Computed values

We ran DFT (r2SCAN) on Heusler Ir2MnAl (space group Fm-3m) and found that its crystal density is 14.12 g/cc, its ΔE vs. competing phases is 18 meV atom⁻¹, its cohesive energy per atom is 6.01 eV per atom and its D(EF) is 0.44 per eV per atom.

We ran DFT-LDA on Pt3Hg2Zn2 (space group C2/m) and found that its crystal density is 15.97 g/cc and its D(EF) is 0.23 per eV per atom.

We ran DFT (r2SCAN) on orthorhombic MgSiN2 (space group Pna2_1) and found that its crystal density is 3.15 g/cc and its cohesive energy per atom is 5.36 eV per atom. In experiments on it, the density is 3140 kg/m³ (ceramic, 300 K).

We ran r2SCAN+rVV10 on La4AlN5 (space group Cmc21) and found that its crystal density is 6.29 g/cc and its cohesive energy per atom is 6.02 eV per atom.

When AcRhSi3 (space group C2/m) is calculated with DFT (r2SCAN), the crystal density is 7.27 g/cc, the ΔE vs. competing phases is 20 meV atom⁻¹, the cohesive energy per atom is 5.36 eV per atom and the D(EF) is 0.31 per eV per atom.

When Ti7In2B12 (space group R-3m) is calculated with DFT (r2SCAN), the crystal density is 5.36 g/cc, the ΔE vs. competing phases is 26 meV atom⁻¹, the cohesive energy per atom is 6.30 eV per atom and the D(EF) is 0.22 per eV per atom.

When ZnNiPt3O8 (space group R-3m) is calculated with r2SCAN+U, the crystal density is 8.77 g/cc and the ΔE vs. competing phases is 72 meV atom⁻¹.

When Na2Ca3Co8Ge8 (space group I4/mmm) is calculated with r2SCAN+rVV10, the crystal density is 5.94 g/cc, the ΔE vs. competing phases is 21 meV atom⁻¹, the cohesive energy per atom is 4.18 eV per atom and the D(EF) is 0.35 per eV per atom.

We ran DFT (r2SCAN) on Ba2MnO3 (space group Pnma) and found that its crystal density is 5.97 g/cc, its ΔE vs. competing phases is 44 meV atom⁻¹ and its cohesive energy per atom is 5.15 eV per atom.

We ran DFT-LDA on ScTe2 (space group P-3m1) and found that its crystal density is 6.08 g/cc, its ΔE vs. competing phases is 131 meV atom⁻¹ and its D(EF) is 0.60 per eV per atom.

When ThCo2Sn (space group Fm-3m) is calculated with DFT (r2SCAN), the crystal density is 10.51 g/cc, the ΔE vs. competing phases is 132 meV atom⁻¹, the cohesive energy per atom is 4.86 eV per atom and the D(EF) is 0.39 per eV per atom.

When Ba6Cm2Mo3O18 (space group R-3) is calculated with r2SCAN+U, the crystal density is 7.01 g/cc and the ΔE vs. competing phases is 18 meV atom⁻¹.

When Pd4TlSb12 (space group Im-3) is calculated with DFT (r2SCAN), the crystal density is 7.95 g/cc, the ΔE vs. competing phases is 14 meV atom⁻¹, the cohesive energy per atom is 3.10 eV per atom and the D(EF) is 0.58 per eV per atom.

We ran r2SCAN+rVV10 on BiScTe3 (space group R3m) and found that its crystal density is 6.53 g/cc, its ΔE vs. competing phases is 24 meV atom⁻¹ and its cohesive energy per atom is 3.66 eV per atom.

We ran DFT (r2SCAN) on CsSr2Ir2Si7 (space group Cmcm) and found that its crystal density is 5.82 g/cc, its ΔE vs. competing phases is 58 meV atom⁻¹, its cohesive energy per atom is 4.77 eV per atom and its D(EF) is 0.31 per eV per atom.

When fluorite CdF2 (space group Fm-3m) is calculated with DFT (r2SCAN), the crystal density is 6.39 g/cc, the ΔE vs. competing phases is -860 meV atom⁻¹ and the cohesive energy per atom is 3.44 eV per atom. As measured, it has a density of 6.33 g/cm³ (298 K) and a cohesive energy of 229.8 kcal/mol.